DFT results

We ran DD-RSH-CAM on the Ru_{i} defect in GeSi3 [#115] (alloy with ordered site occupancies) and found that its distance from the Ru atom to its nearest neighbour, Si (charge +1) is 2.43 Å and its distance from the Ru atom to its nearest neighbour, Si (charge 0) is 2.44 Å.